Computed values

- amorphous InGaZnO4 of low density (5.53 g/cm³), O atom (bonded to 3 In; 3.71 Å from the defect) at an O vacancy (charge +2; the missing O was bonded to 2 In and 1 Zn; nearest metals Zn at 2.8 Å, In at 2.9 Å, Zn at 3.2 Å, In at 3.3 Å and Ga at 3.6 Å): r²SCAN (remark: such values missed their lab check; a learned potential made the glass) quadrupole coupling C_Q of ¹⁷O 4.43 MHz, field-gradient asymmetry η 0.71
- a-SiO2 (4.1 OH/nm²), reaction O-H* + Ru(tmm)(CO)3 → O-Ru(CO)3(tmm·H)* (Ru(tmm)(CO)3 = tricarbonyl(trimethylenemethane)ruthenium) at a full inhibitor layer of benzotriazole (bound by benzotriazole + OH* → C6H4N3* + H2O; 2.1 per nm²), less one molecule per cell,, at a gas pressure of 10 Pa, in a 1.45 nm² simulation cell: transition-state theory on ωB97M-V//r²SCAN+rVV10 (remark: not checked against measurements; a lower path may exist; one patch of a glass that a learned potential made; the product can fall back, so it assumes a further step that takes 1 s; the reference layer relaxed to a lower form; the slab has a lower form; with estimated vibrations) log10 of the net rate per site in s⁻¹, ignoring competing reactions (150 °C) -12.3, log10 of the net rate per site in s⁻¹, ignoring competing reactions (250 °C) -10.1, log10 of the net rate per site in s⁻¹, ignoring competing reactions (350 °C) -8.6